According to r2SCAN, La<sub>2</sub>Rh<sub>3</sub>Bi<sub>2</sub> [I2<sub>1</sub>3, No. 199] has an electron occupation of the 6s subshell per bismuth atom of 1.7, a mean energy of the filled bismuth 6s states measured from the Fermi level of -11.10 eV, an electron occupation of the 6p subshell per bismuth atom of 3.4 and a mean energy of the filled bismuth 6p states measured from the Fermi level of -2.72 eV.